First-principles data

Calculations on tetragonal Ir4FeLa2Ge3 [P-4m2] with r2SCAN (remark: not the ground state) yield a transverse speed of sound in a polycrystal of 2.191 km/s and an elastic Debye temperature of 277.0 K.

Calculations on tetragonal Zn4Co5Ta [P4/mmm] (lattice parameters set to TaPd5Zn4 values) with PBEsol yield a transverse speed of sound in a polycrystal of 1.637 km/s and an elastic Debye temperature of 225.5 K.

With PET-MAD-S 1.6 (machine-learned potential), we obtain for tetragonal Al3Rh4Mg [I4/mmm] a transverse speed of sound in a polycrystal of 3.723 km/s and an elastic Debye temperature of 515.7 K.

With PBEsol, we obtain for monoclinic CoTa [P21/m] (remark: doubtful: it relaxed to a cell whose proportions differ from the given one's by over 8%) a transverse speed of sound in a polycrystal of 2.580 km/s and an elastic Debye temperature of 358.1 K.

Calculations on rhombohedral Zn2Au4ScMg [R3m] (R3m ordering, 75% unlike pairs) with MACE-MPA-0 (machine-learned potential) yield a transverse speed of sound in a polycrystal of 1.297 km/s and an elastic Debye temperature of 168.5 K.

Calculations on orthorhombic PbGaLaCa [Amm2] with HSE06 yield a transverse speed of sound in a polycrystal of 2.190 km/s and an elastic Debye temperature of 232.0 K.

With MACE-MPA-0 (machine-learned potential), we obtain for monoclinic SnCd2GeP3As [Pc] a transverse speed of sound in a polycrystal of 1.964 km/s and an elastic Debye temperature of 222.4 K.

Calculations on tetragonal SnMn7 [I4/mmm] with r2SCAN (remark: not the ground state; doubtful) yield a transverse speed of sound in a polycrystal of 2.632 km/s and an elastic Debye temperature of 348.2 K.

With r2SCAN, we obtain for monoclinic ScCsSe2 [C2/c] a transverse speed of sound in a polycrystal of 1.250 km/s and an elastic Debye temperature of 122.3 K.

Calculations on tetragonal Pt9MnSc2 [I4/mmm] (I4/mmm ordering, 67% unlike pairs) with PET-OMat-S (machine-learned potential) (remark: not the ground state) yield a transverse speed of sound in a polycrystal of 2.149 km/s and an elastic Debye temperature of 285.0 K.

Calculations on orthorhombic ZnPt [Pmmn] with HSE06 yield a transverse speed of sound in a polycrystal of 1.874 km/s and an elastic Debye temperature of 256.7 K.

With PBEsol, we obtain for orthorhombic CsFr3BrCl3 [Amm2] a transverse speed of sound in a polycrystal of 1.140 km/s and an elastic Debye temperature of 107.3 K.

Calculations on Zr3PtNiAgAl3 [P-62m] with MACE-MPA-0 (machine-learned potential) yield a transverse speed of sound in a polycrystal of 2.376 km/s and an elastic Debye temperature of 304.9 K.

With PET-MAD-S 1.6 (machine-learned potential), we obtain for zinc-blende gallium antimonide a transverse speed of sound in a polycrystal of 2.278 km/s and an elastic Debye temperature of 245.4 K. Experimentally, it has a transverse speed of sound of 2.52 km/s and a Debye temperature of 265 K.

With r2SCAN, we obtain for MoCo3Si2 [P4/mmm] a transverse speed of sound in a polycrystal of 3.795 km/s and an elastic Debye temperature of 564.2 K.

Calculations on trigonal Sc2GeTe [P3m1] (P3m1 ordering, 38% unlike pairs) with MACE-MPA-0 (machine-learned potential) yield a transverse speed of sound in a polycrystal of 2.670 km/s and an elastic Debye temperature of 306.8 K.

Calculations on hexagonal Zr6GeBi2 [P-62c] with MACE-MPA-0 (machine-learned potential) yield a transverse speed of sound in a polycrystal of 2.460 km/s and an elastic Debye temperature of 289.1 K.

With r2SCAN, we obtain for Li2InGaSe4 [I-42m] a transverse speed of sound in a polycrystal of 1.677 km/s and an elastic Debye temperature of 189.5 K.

With PET-OMAD-S (machine-learned potential), we obtain for BeZnGe2N4 [Ama2] a transverse speed of sound in a polycrystal of 4.488 km/s and an elastic Debye temperature of 681.6 K.

Calculations on TaRh2 [Immm] (on the lattice of TaPd2) with r2SCAN yield a transverse speed of sound in a polycrystal of 1.796 km/s and an elastic Debye temperature of 242.8 K.

Calculations on triclinic Hf4TeSe3 [P1] with PET-MAD-S 1.6 (machine-learned potential) yield a transverse speed of sound in a polycrystal of 2.260 km/s and an elastic Debye temperature of 274.9 K.

Calculations on orthorhombic AgPdRhZr [Pmmm] (lattice parameters set to ZrRhPdCu values) with r2SCAN yield a transverse speed of sound in a polycrystal of 3.065 km/s and an elastic Debye temperature of 413.3 K.

Calculations on monoclinic RbCsO2 [C2] (C2 ordering, 62% unlike pairs) with SevenNet-l3i5 (machine-learned potential) yield a transverse speed of sound in a polycrystal of 1.573 km/s and an elastic Debye temperature of 179.4 K.

With PET-OMat-S (machine-learned potential), we obtain for triclinic Ga2Ag2SSe3 [P1] (P1 ordering, 58% unlike pairs) a transverse speed of sound in a polycrystal of 1.741 km/s and an elastic Debye temperature of 199.1 K.